A Ga atom (bonded to 4 O; 3.12 Å from the defect) at interstitial H (charge -1; as H on metal; nearest metals Zn at 1.7 Å, Ga at 1.7 Å, Zn at 2.8 Å, Ga at 3.1 Å and Ga at 3.1 Å) in amorphous GaZnO_x (Ga/Zn = 5/1) was studied in LAK on r2SCAN geometries (remark: such values missed their lab check; a learned potential made the glass; usually not the lowest form at this charge; the sign means little, as η is near 1), where its ⁷¹Ga quadrupolar coupling constant C_Q equals 17.9 MHz. Within HSE06 on r2SCAN geometries, a Ga atom (bonded to 5 O at 1.87 to 1.98 Å) (the higher in coupling of 2 such) in amorphous InGaO_x (In/Ga = 1/2) (defect-free, quenched sample 7) (remark: such values missed their lab check; a learned potential made the glass) is found to have a ⁷¹Ga quadrupolar coupling constant C_Q of 12.9 MHz. Within LAK on r2SCAN geometries, a Ga atom (neighbours O at 1.84, 1.90 and 1.90 Å; H at 1.53 Å; nearest metal Ga at 3.00 Å; 1.53 Å from the defect) at interstitial H (charge -1; as H on metal; nearest metals Ga at 1.5 Å, Ga at 2.7 Å, Ga at 2.9 Å, In at 3.2 Å and Ga at 3.3 Å) in amorphous In-Ga oxide (In:Ga = 1:5) (remark: such values missed their lab check; a learned potential made the glass; usually not the lowest form at this charge; includes a lasting rearrangement of the glass) is found to have a ⁷¹Ga quadrupolar coupling constant C_Q of -28.6 MHz and an asymmetry parameter η of the electric field gradient tensor of 0.66. Within HSE06 on r2SCAN geometries, a Ga atom (with a share of the trapped electrons; neighbours O at 1.85, 1.87 and 1.91 Å; nearest metal In at 2.68 Å; 3.06 Å from the defect) at an O vacancy holding one H (charge -1; as H on metal; the missing O was bonded to 1 In, 2 Ga and 1 Zn; nearest metals Zn at 1.9 Å, Ga at 1.9 Å, In at 2.5 Å, Ga at 2.9 Å and Ga at 3.1 Å) in InGaZnO4 in the amorphous phase (remark: such values missed their lab check; a learned potential made the glass; it may ionize in a larger cell; metals trap two of the electrons, and in HSE06 such forms are almost never as stable as charge +1; includes a lasting rearrangement of the glass; the sign means little, as η is near 1) is found to have a ⁷¹Ga quadrupolar coupling constant C_Q of 16.9 MHz and an asymmetry parameter η of the electric field gradient tensor of 0.87. Within HSE06 on r2SCAN geometries, a Ga atom (bonded to 4 O; to 5 O without the defect; 2.21 Å from the defect) at an O vacancy (charge 0; the missing O was bonded to 1 Ga and 3 Zn; nearest metals Zn at 1.4 Å, Zn at 1.8 Å, Zn at 2.1 Å, Ga at 2.2 Å and Ga at 3.5 Å) in amorphous GaZnO_x (Ga/Zn = 1/1) (remark: such values missed their lab check; a learned potential made the glass) is found to have a ⁷¹Ga quadrupolar coupling constant C_Q of 31.3 MHz. A Ga atom (bonded to 4 O; 3.44 Å from the defect) at an O vacancy holding one H (charge -1; as H on metal; the missing O was bonded to 3 Ga; nearest metals Ga at 1.5 Å, Ga at 1.8 Å, Ga at 2.2 Å, Ga at 3.3 Å and Ga at 3.4 Å) in Ga2O3 in the amorphous phase was studied in LAK on r2SCAN geometries (remark: such values missed their lab check; a learned potential made the glass; metals trap two of the electrons; the sign means little, as η is near 1), where its ⁷¹Ga quadrupolar coupling constant C_Q equals -18.5 MHz. Within r2SCAN, a Ga atom (bonded to 4 O at 1.82 to 1.88 Å) (the 3rd highest in coupling of 3 such) in amorphous indium gallium zinc oxide with an atomic ratio of In:Ga:Zn = 1:4:1 (defect-free, quenched sample 4) (remark: such values missed their lab check; a learned potential made the glass) is found to have a ⁷¹Ga quadrupolar coupling constant C_Q of 14.3 MHz and an asymmetry parameter η of the electric field gradient tensor of 0.06. A Ga atom (bonded to 4 O; 3.86 Å from the defect) at interstitial H (charge +1; as a hydroxyl; nearest metals Zn at 2.3 Å, Ga at 2.6 Å, In at 2.6 Å, In at 2.7 Å and Ga at 2.9 Å) in amorphous indium gallium zinc oxide with an atomic ratio of In:Ga:Zn = 2:3:1 was studied in r2SCAN (remark: such values missed their lab check; a learned potential made the glass), where its ⁷¹Ga quadrupolar coupling constant C_Q equals 10.0 MHz and its asymmetry parameter η of the electric field gradient tensor equals 0.51. Within HSE06 on r2SCAN geometries, a Ga atom (bonded to 4 O; to 5 O without the defect; 3.87 Å from the defect) at an O vacancy with one H 6.8 Å away (charge +1; as H on metal; the missing O was bonded to 2 In, 1 Ga and 1 Zn; the metals nearest to the vacant site are Zn at 1.9 Å, In at 1.9 Å, Ga at 2.3 Å, In at 2.5 Å and In at 3.4 Å) in amorphous indium gallium zinc oxide with an atomic ratio of In:Ga:Zn = 3:2:1 (remark: such values missed their lab check; a learned potential made the glass; includes a lasting rearrangement of the glass) is found to have a ⁷¹Ga quadrupolar coupling constant C_Q of 20.9 MHz. A Ga atom (bonded to 4 O at 1.84 to 1.87 Å) (the higher in coupling of 2 such) in amorphous indium gallium zinc oxide with an atomic ratio of In:Ga:Zn = 1:2:1 (defect-free, quenched sample 7) was studied in r2SCAN (remark: such values missed their lab check; a learned potential made the glass), where its ⁷¹Ga quadrupolar coupling constant C_Q equals 11.3 MHz and its asymmetry parameter η of the electric field gradient tensor equals 0.46. Within r2SCAN, a Ga atom (bonded to 5 O; 3.93 Å from the defect) at an O vacancy (charge +2; the missing O was bonded to 2 Ga and 1 Zn; nearest metals Zn at 1.9 Å, Ga at 1.9 Å, Ga at 3.0 Å, Zn at 3.3 Å and Ga at 3.5 Å) in amorphous GaZnO_x (Ga/Zn = 2/1) (remark: such values missed their lab check; a learned potential made the glass; the sign means little, as η is near 1) is found to have a ⁷¹Ga quadrupolar coupling constant C_Q of -10.3 MHz and an asymmetry parameter η of the electric field gradient tensor of 0.97.